With PET-OMAD-S (machine-learned potential), we obtain for trigonal ZrMo₃N₄ (P3̄m1, no. 164) a shear modulus (Hill average) of 204.6 GPa, a Young's modulus (Hill average) of 504.6 GPa, an elastic constant C11 of 504.7 GPa, an elastic constant C12 of 186.4 GPa, an elastic constant C13 of 200.2 GPa and an elastic constant C33 of 680.4 GPa.
Calculations on cubic PbNbO₃ (Pm3̄m, no. 221) with MACE-MPA-0 (machine-learned potential) yield a bulk modulus of 176 GPa.
With PET-OMat-S (machine-learned potential), we obtain for face-centered cubic niobium an energy relative to the P6/mmm structure of 96.50 meV/atom.
With PET-OMat-S (machine-learned potential), we obtain for monoclinic Hg₅ZnSSe₅ (Pm, no. 6) a bulk modulus of 43 GPa.
With DFT-r2SCAN, we obtain for tetragonal gold dioxide (P4₂/mnm, no. 136) a density of states within about 0.2 eV of the Fermi level of 0.277 states/eV per atom and an energy relative to the Fd-3m structure of -234.8 meV/atom.
Calculations on MgSiAs2 (P3m1) with DFT-PBE yield a density of 3.388 g/cm³, a mean distance to the nearest neighbour of 2.405 Å, a lattice constant a of 4.081 Å, a lattice constant c of 6.871 Å and a mean distance from the As site to its first shell of neighbours of 2.486 Å.
Calculations on monoclinic ordered SnS₁.₇₅Se₀.₂₅ (Pm, no. 6) (uniaxially strained by +3% along [100]) with HSE06@PBE yield a calculated smallest direct gap of 1.664 eV.
Calculations on Pt2S2SeTe (C2/m) (+0.5% uniaxial strain along [010]) with rev-vdW-DF2 yield a density of states within about 0.4 eV of the Fermi level of 0.279 states/eV per atom, an energy relative to the unstrained cell of 0.189 meV/atom and a uniaxial stress, positive in tension of 0.586 GPa.
Calculations on trigonal Ge₂Sc₂Te₅ (P3̄m1, no. 164) (-1% (0001) biaxial strain) with rev-vdW-DF2 yield a lattice constant a of 4.129 Å, a lattice constant c of 17.18 Å, a density of 5.716 g/cm³, a mean distance to the nearest neighbour of 2.906 Å, a shortest distance from Ge to its first shell of neighbours of 2.952 Å and a longest distance from Ge to its first shell of neighbours of 2.979 Å.
With DFT (LDA), we obtain for Pb2ZrTiO6 (Amm2) (+1% uniaxial strain along [010]) (remark: doubtful) a hole mass (harmonic mean over directions) of 0.573 m_e.
With GFN1-xTB (tight binding), we obtain for monoclinic ordered In₀.₇₅Al₀.₂₅N (Cm, no. 8) a volume of 16.1 Å³/atom.
Calculations on cubic TiGe (F4̄3m, no. 216) with DFT (LDA) yield an energy relative to the P63/mmc structure of 656.2 meV/atom.
With AM05, we obtain for cubic perovskite barium ruthenate (Pm3̄m, no. 221) ([110], [001] shear strain component = +2.25%) a calculated band gap of 0.00 eV.
Calculations on monoclinic ordered TiSi₀.₂₅Ge₀.₇₅ (Cm, no. 8) with r2SCAN+rVV10 yield a density of states within about 0.2 eV of the Fermi level of 0.718 states/eV per atom.
With PET-OMAD-S (machine-learned potential), we obtain for cubic TiRuTe (F4̄3m, no. 216) (+3% (111) biaxial strain) a volume of 19.2 Å³/atom.
With MACE-MPA-0 (machine-learned potential), we obtain for V4Ni4SnSi3 (P-43m) (-2.4% uniaxial strain along [111], other dimensions held) an energy relative to the unstrained cell of 6.465 meV/atom and a uniaxial stress, positive in tension of -6.099 GPa.
Calculations on cubic ordered In₀.₂₅Ga₀.₇₅Sb (P4̄3m, no. 215) (-1.5% (111) biaxial strain) with DFT-PBE yield a volume of 30.8 Å³/atom.
With DFT-r2SCAN, we obtain for rock-salt CdTe (Fm-3m) a density of states within about 0.2 eV of the Fermi level of 0.335 states/eV per atom and a mean Fermi velocity of 5.238 10⁵ m/s.
Calculations on monoclinic Cs₄Fe₂S₅ (Cm, no. 8) with DFT-PBEsol (remark: not the ground state) yield a calculated band gap of 0.00 eV.
With DFT-PBEsol, we obtain for a two-dimensional crystal of ordered InTe₀.₅Se₀.₂₅S₀.₂₅ (remark: doubtful) an electron affinity of 4.21 eV.
With DFT-PBEsol, we obtain for monoclinic InSc₃O₆ (Pm, no. 6) a calculated band gap of 2.74 eV.
Calculations on trigonal ordered Ge₀.₁₂₅Si₀.₈₇₅C (P3m1, no. 156) (uniaxially strained by +1.5% along [0001]) with HSE06@PBE yield a calculated band gap of 2.82 eV.
Calculations on cubic Co₄HfAl₃ (Im3̄m, no. 229) with DFT-PBE yield a density of 8.022 g/cm³, a mean distance to the nearest neighbour of 2.553 Å, a lattice constant a of 5.896 Å and a mean distance from the Hf site to its 8 nearest neighbours of 2.553 Å.
With MACE-MPA-0+D3(BJ) (machine-learned potential), we obtain for rhombohedral BiSbSe₂Te (R3m, no. 160) a lowest optical phonon at the zone centre (negative if imaginary) of 50.10 cm⁻¹.